First-principles data

CHCHCCHCHCHO* → CHCHCCHCHCO* + H* on Rh(100) / RPBE//rev-vdW-DF2 / forward barrier Ea,fwd, referenced to the adsorbed reactant: 0.17 eV